When the reaction Rh(hfac)(CO)2* → Rh(CF3C(O)CC(CF3)O)(CO)2* + H* on Rh(111) (hfac: hexafluoroacetylacetonate) is calculated with rev-vdW-DF2 (remark: this method puts whole depositions too far uphill), the reaction energy with each species adsorbed separately is 0.29 eV.

When the reaction [C5H7O2]* + HfCl4 → Cl* + [C5H7O2]HfCl3* at a full inhibitor layer of acetylacetone (enol) (bound by Hacac + OH* → C5H7O2* + H2O; 3.3 per nm²) on amorphous HfO₂ with 6.7×10¹⁴ OH/cm² (surface cell area 1.19 nm²) is calculated with ωB97M-V//r²SCAN+rVV10 (remark: not checked against measurements; in the adsorbed product the ligand only bridges to the surface; one patch of a glass that a learned potential made), the reaction energy to the adsorbed products, relative to the separated reactants is -1.98 eV.

When the reaction Ti(CH3C(CH3)O)* → Ti* + CH3C(CH3)O* on Al-terminated γ-TiAl(110) is calculated with r²SCAN+rVV10//rev-vdW-DF2 (remark: this method puts whole depositions too far uphill; the energy of spin polarization is rev-vdW-DF2's; the slab's lower magnetic state isn't used), the reaction energy with each species adsorbed separately is 0.94 eV.

We ran r²SCAN+rVV10//rev-vdW-DF2 on SiBr₂CH₃(ads) → SiBrCH₃(ads) + Br(ads) on Si-terminated C54-phase TiSi₂(111) (remark: not checked against measurements) and found that its reaction energy with each species adsorbed separately is -0.12 eV.

When the reaction Hf(CH3)2(Cp)* → Hf(CH3)(Cp)* + CH3* on Si-terminated HfSi(210) (axes b < c < a) is calculated with r²SCAN+rVV10//rev-vdW-DF2 (remark: this method puts whole depositions too far uphill), the reaction energy with each species adsorbed separately is 0.39 eV.

When the dissociation of adsorbed BH₂F into adsorbed BH₂ and F on Ru(0001) is calculated with optB88-vdW//rev-vdW-DF2 (remark: not checked against measurements; a bond is so stretched that an adsorbate may be little more than its pieces), the reaction energy with each species adsorbed separately is 0.90 eV.

We ran rev-vdW-DF2 on Mo(OH)* + H* → Mo* + H₂O* on Mo(111) (remark: this method puts whole depositions too far uphill) and found that its reaction energy with each species adsorbed separately is 1.39 eV.

When the dissociation of adsorbed IrCl(CO) into adsorbed Ir(CO) and Cl on Ir(111) is calculated with rev-vdW-DF2 (remark: this method puts whole depositions too far uphill), the reaction energy with each species adsorbed separately is 0.48 eV.

We ran PBE0-D3(BJ) on r²SCAN+rVV10 geometries on the reaction Si-O + HCl → Si-Cl + H-O of one molecule with one Si-O bond in a-SiO₂ (a single typical 1.61 Å bond between the attacked Si (bound to 4 O) and the leaving O (bound to 2 Si, bond angle 158°)) (remark: the same calculation in r2SCAN+rVV10 missed its lab check on reaction energies; a learned potential made the glass) and found that its net reaction energy E_rxn (reference: molecule in vacuum and empty glass matrix, negative values favorable) is 1.03 eV.

When the reaction aniline → NHPh* + H* (by N-H scission) on bare copper(111) (surface cell area 0.88 nm²) is calculated with r²SCAN+rVV10 (remark: not checked against measurements), the reaction energy to the adsorbed products relative to the separated reactants (annealed surface) is -0.79 eV.

We ran RPBE//rev-vdW-DF2 on loss of one H atom from adsorbed HCHO to the surface, forming HCO* and H*, on Si-terminated Mo₃Si(110) (remark: not checked against measurements) and found that its reaction energy with each species adsorbed separately is 0.54 eV.

We ran optB88-vdW//r²SCAN+rVV10 on the reaction O-H* + AlMe2(OiPr) → O-AlMe2* + iPrOH (AlMe2(OiPr) = isopropoxodimethylaluminium) on amorphous Al₂O₃ with 7.2×10¹⁴ OH/cm² (surface cell area 1.11 nm²) (remark: not checked against measurements; includes a surface proton's move; one patch of a glass that a learned potential made; the slab has a lower form) and found that its reaction energy to the adsorbed products, relative to the separated reactants is -2.42 eV, its reaction energy from the separated reactants to the separated products is -1.71 eV and its energy cost of desorbing the volatile by-product is 0.71 eV.

When the reaction N-H* + SiMe3(NMe2) → N-SiMe3* + HNMe2 (first ligand exchange) on amorphous Si3N4 with 4.3 NH2 and 4.3 NH per nm² (1.16 nm² supercell) is calculated with RPBE//r²SCAN+rVV10 (remark: not checked against measurements; its edge-sharing tetrahedra may be unusually reactive; one patch of a glass that a learned potential made), the reaction energy from separated reactants to separated products is 0.05 eV, the energy of reaction from isolated reactants to adsorbed products, before any product desorbs is 0.38 eV and the energy needed to release the adsorbed product into the gas phase is -0.33 eV.

We ran rev-vdW-DF2//r²SCAN+rVV10 on the reaction [CH3O3S]* + HfCl4 → Cl* + [CH3O3S]HfCl3* at a full inhibitor layer of methanesulfonic acid (bound by MeSO3H → CH3SO3* + ½ H2; 6.1 per nm²), less one molecule per cell, on bare tungsten(110) (surface cell area 1.48 nm²) (remark: not checked against measurements) and found that its reaction energy to the adsorbed products, relative to the separated reactants is -0.43 eV.

When the surface reaction SiH₂CH₃(a) → SiHCH₃(a) + H(a) on the Si termination of TiSi(210) (unit cell axes b < c < a) is calculated with r²SCAN+rVV10//rev-vdW-DF2 (remark: not checked against measurements), the reaction energy with each species adsorbed separately is 0.16 eV.

We ran rev-vdW-DF2 on cyclo[CH(SiH₂)CHCHCHCH]* → cyclo[CH(SiH)CHCHCHCH]* + H* on the Sc/Si-terminated ScSi(010) surface (axes c < a < b) (remark: not checked against measurements; the program warned about an electronic state) and found that its reaction energy with each species adsorbed separately is 0.02 eV.

We ran RPBE//rev-vdW-DF2 on the reaction Ti(C2H5)CpCl2* → TiCpCl2* + C2H5* on Al-terminated Al3Ti(110) (remark: this method puts whole depositions too far uphill; a bond is so stretched that an adsorbate may be little more than its pieces) and found that its reaction energy with each species adsorbed separately is -1.07 eV.

When the dissociation of adsorbed CNH₂ into adsorbed CNH and H on Mo/N-terminated β-Mo₂N(001) is calculated with rev-vdW-DF2 (remark: not checked against measurements; the program warned about an electronic state), the reaction energy with each species adsorbed separately is 0.00 eV.

When CH₃C(CH)O(ads) → CH₃CCH(ads) + O(ads) on NiSi(111) with mixed Ni/Si termination is calculated with optB88-vdW//rev-vdW-DF2 (remark: not checked against measurements), the reaction energy with each species adsorbed separately is -0.80 eV.

When *NH₃ + *O → *NH₂ + *OH on the mixed Al/Rh-terminated RhAl(110) surface is calculated with rev-vdW-DF2 (remark: not checked against measurements), the reaction energy with each species adsorbed separately is 0.25 eV.

When the reaction H2 → H* + H* on native oxide of molybdenum, modeled as amorphous MoO₃ with 4.1 OH per nm² (surface cell area 1.46 nm²) is calculated with optB88-vdW//r²SCAN+rVV10 (remark: not checked against measurements; one patch of a glass that a learned potential made), the reaction energy to the adsorbed products relative to the separated reactants (annealed surface) is 1.01 eV.